Simulation summary

tantalum hemicarbide (Ta2C) [No. 164], Mg impurity, rich limits from the elemental reference phases or the onset of spontaneous vacancy formation, neglecting secondary compound phases | PBEsol on r2SCAN geometries (remark: the same calculation in r2SCAN missed its lab check) | equilibrium activation energy of diffusion by Ta vacancies, from its most stable site (Ta-rich): 8.58 eV | equilibrium activation energy of diffusion by Ta vacancies, from its most stable site (C-rich): 7.58 eV
TaSi2 [P6222], dissolved Re, rich limits set by the pure elements or spontaneous vacancies, ignoring other compounds | RPBE on r2SCAN geometries (remark: the same calculation in r2SCAN missed its lab check; this route is in doubt) | equilibrium activation energy of diffusion by Ta vacancies, from its most stable site (Ta-rich): 8.20 eV | equilibrium activation energy of diffusion by Ta vacancies, from its most stable site (Si-rich): 6.87 eV
tantalum mononitride (TaN) [No. 187], Na impurity, rich limits from the elemental reference phases or the onset of spontaneous vacancy formation, neglecting secondary compound phases | PBEsol on r2SCAN geometries (remark: the same calculation in r2SCAN missed its lab check; a structure wasn't relaxed in its final electronic state; this route is in doubt) | equilibrium activation energy of diffusion by Ta vacancies, from its most stable site (Ta-rich): 5.88 eV | equilibrium activation energy of diffusion by Ta vacancies, from its most stable site (N-rich): 3.22 eV
Ta2N [P-31m], dissolved Ge, rich limits set by the pure elements or spontaneous vacancies, ignoring other compounds | optB86b-vdW on r2SCAN geometries (remark: the same calculation in r2SCAN missed its lab check) | equilibrium activation energy of diffusion by Ta vacancies, from its most stable site (Ta-rich): 5.48 eV | equilibrium activation energy of diffusion by Ta vacancies, from its most stable site (N-rich): 3.83 eV